First-principles data

YBi(AsO4)2 (space group I-4m2)
functional: r²SCAN
maximum polar-mode LO frequency ω_LO: 915 cm-1

Zn2Sn3O8 (space group C2/m)
functional: r²SCAN
maximum polar-mode LO frequency ω_LO: 669 cm-1

Cd2TeS (space group P3m1)
functional: r²SCAN and r²SCAN+rVV10
maximum polar-mode LO frequency ω_LO: 288 cm-1

Th(HSO4)2(SO4) (space group P-1)
functional: r²SCAN
maximum polar-mode LO frequency ω_LO: 3561 cm-1

ν-dysprosium borate (space group P-1)
functional: r²SCAN
maximum polar-mode LO frequency ω_LO: 1486 cm-1

hilgardite-1A (Ca2B5O9Cl·H2O)
functional: r²SCAN
maximum polar-mode LO frequency ω_LO: 3652 cm-1

NaH2PO4·H2O (space group Pna21)
functional: r²SCAN
maximum polar-mode LO frequency ω_LO: 3655 cm-1

aluminum monoselenide (space group P63mc)
functional: r²SCAN and r²SCAN+rVV10
maximum polar-mode LO frequency ω_LO: 461 cm-1